Task: estimate the r²SCANh result for tetragonal NaBaNbS4 (space group I-4).
Answer: average volume per atom 28 Å^3/atom